{"compound": "platinum cobalt nickel germanide Pt2Co5NiGe4", "space_group": "#42", "method": "HSE", "remark": "doubtful: the cell isn't fully relaxed", "ΔHf [eV atom⁻¹]": -0.25}
{"compound": "scandium indium nitride ScInN2", "space_group": "#47", "method": "GGA-PBEsol", "remark": "without LO-TO splitting", "top zone-centre optical mode [cm^-1]": 604}